solid Zr2(thd)2(OiPr)6 (molecular crystal, space group P-1, 1 formula unit per primitive cell, an ordered model of a disordered crystal) was studied in r2SCAN+rVV10//rev-vdW-DF2 (remark: the same calculation in rev-vdW-DF2 missed its lab check on differences between like compounds; melting and decomposition are ignored; a very soft mode may overstate the entropy and pressure), where its decimal logarithm of the saturated vapour pressure in Pa at 175 °C equals -0.9, its decimal logarithm of the saturated vapour pressure in Pa at 225 °C equals 1.5 and its decimal logarithm of the saturated vapour pressure in Pa at 275 °C equals 3.4. Within rev-vdW-DF2 with spin-orbit coupling, a bilayer of GaSe-type GaInSe2 (Se-Ga-In-Se from the bottom) on ZrSe2 in AbC BaaB stacking (sites lettered from the bottom, anions in capitals, strained to a common lattice) (remark: not checked against measurements) is found to have a computed band gap of 0.35 eV. Within r2SCAN on HSE06 geometries, Lu on Hf's site in monoclinic HfO2 [P21/c] (charge +1, spin 1, about C1 symmetry, nucleus: O with 2 Hf at 2.10 to 2.27 Å and 1 Lu at 2.25 Å, 2.82 Å from the atom with the most spin) (remark: a lower, rearranged state exists) is found to have an electric quadrupole interaction constant eQV_zz/h of O-17 of -10.4 MHz and an integrated spin magnetization in the atom's Voronoi volume of 0.657 electrons. Within HSE, the carbon–silicon complex (C(O)–Si(Zr)) in monoclinic ZrO₂ [P2₁/c, monoclinic] (charge +3, spin 1/2, on the O site with 3 Zr at a mean 2.09 Å, about C1 symmetry, nucleus: Zr with 6 O at 2.02 to 2.26 Å and 1 C at 2.73 Å, 2.73 Å from the atom with the most spin) is found to have a f-projected spin magnetization within the atom's PAW sphere of 0.001 electrons. Within r2SCAN with half a core hole, an O atom (neighbours Ga at 1.85 Å (which has 5 O), Ga at 1.87 Å (4 O), Ga at 2.06 Å (5 O)) in amorphous Ga-Zn-O with Ga:Zn = 5:1 (defect-free, melt-quenched sample 4, broadened by 1 eV, energy scale aligned to the experimental peak of ZnO) (remark: not checked against measurements; a learned potential made the glass) is found to have a peak absorption cross section at the oxygen K edge (1st peak out of 4) of 1.08 Mb, a cross section at the 2nd of 4 maxima in the O K-edge NEXAFS of 1.00 Mb, a σ_abs at the 3rd of 4 O K-edge peaks of 0.87 Mb and an O K-edge absorption cross section at the 4th of 4 peaks of 0.64 Mb. Within HSE, Al on Ga's site next to Ti on Ga's site in β-Ga2O3 [C2/m] (charge 0, spin 1/2, on the Ga site with 6 O at a mean 2.00 Å and the Ga site with 6 O at a mean 2.00 Å, about C1 symmetry, nucleus: Ga with 6 O at 1.93 to 2.08 Å, 3.08 Å from the atom with the most spin) is found to have an e²qQ/h for ⁶⁹Ga of 7.63 MHz, a quadrupole asymmetry parameter of 0.88, an integrated spin magnetization in the atom's Voronoi volume of 0.007 electrons, a s-projected spin magnetization within the atom's PAW sphere of 0.006 electrons, a net p-electron spin within the atom's projector augmented-wave sphere of 0.002 electrons and an atomic d spin population ρ_d (PAW sphere) of 0.001 electrons. Within RPBE, Zr migration along the Σ5 (210)[001] symmetric tilt grain boundary in fcc Rh (remark: the same calculation in r2SCAN missed its lab check) is found to have an E_m of the substitutional Zr–Rh vacancy pair along [001] of 1.90 eV, an E_m of the substitutional Zr–Rh vacancy pair along [1-20] of 2.20 eV, an activation energy for migration of the Zr interstitial or interstitialcy along [001] of 1.63 eV and an activation energy for migration of the Zr interstitial or interstitialcy along [1-20] of 1.98 eV. Within optB88-vdW//rev-vdW-DF2, the reaction Ir(EtCp)(chd)* → Ir(chd)* + (EtCp)* on Ir(111) precovered with 3.7 NH per nm² (1.61 nm² cell, chd: 1,3-cyclohexadiene) (remark: the same calculation in rev-vdW-DF2 missed its lab check on clean surfaces' barriers; the layer has a lower arrangement that the search missed; the search may have missed a lower arrangement of the layer; DFT didn't follow the whole path; the saddle is mainly another motion than the bond's breaking; it binds differently on the clean surface; the clean surface's value is doubtful) is found to have a change in transition-state energy from the clean surface, with both energies relative to the gas of 0.95 eV. Si–O bond cleavage in Si(OH)F₂-OSiH₃ (a cluster model of SiO₂) by OH⁻ in aqueous solution (associative pathway, 4 additional explicit waters, etchant concentration 1 mol/L) was studied in LC-ωPBE-D3(BJ)/SMD//B3LYP-D4 (remark: this method missed its lab check; the change with temperature is unreliable), where its log10 of the per-bond transition state theory rate in s⁻¹ at 80 °C in 1 M etchant equals 2.8. Within r²SCAN, the hafnium–phosphorus complex (Hf(Ge)–P(Ge)) in quartz-type GeO₂ (charge +1, C1 symmetry, local vibrational mode: the 6th highest of 9, in a phonon gap) is found to have a squared amplitude of the normalized mass-weighted eigenvector on a nearby Ge atom (smaller value of 2 such atoms) of 0.04 and a tilt of the defect P atom's oscillation direction away from the c-axis of 8 °. Fe on In's site at the In core of the 90° Shockley partial in InP (indium phosphide) [F-43m, cubic] (Burgers vector 1/6⟨112⟩, line along ⟨110⟩, glide plane (111), core structure: glide set, with the double-period reconstruction, one defect per 16.7 Å of line) was studied in r²SCAN (remark: this method missed its lab check in Si; includes the potential of a charged line, which depends on the cell), where its binding energy to the dislocation (positive = attractive) at a Fermi level 0.54 eV above the VBM equals 0.55 eV and its binding energy to the dislocation (positive = attractive) at a Fermi level 1.03 eV above the VBM equals -0.12 eV. Within binary-encounter-Bethe (BEB) theory on Hartree-Fock orbitals with an ωB97M-V threshold, gaseous SnMe(NMe2)3 (name: tris(dimethylamido)(methyl)tin) (remark: this method missed its lab check) is found to have a maximum total electron-impact ionization cross section of 29.9 Å².